{"compound": "NaBe4Bi3", "space_group": "R-3m", "method": "SevenNet-l3i5 (machine-learned potential)", "remark": "doubtful: it relaxed to a cell whose proportions differ from the given one's by over 8%", "bulk modulus K [GPa]": 41}
{"compound": "cubic BaCaO₆ScTi", "space_group": "F-43m", "method": "MS-B86bl", "E_f [eV atom⁻¹]": -2.86}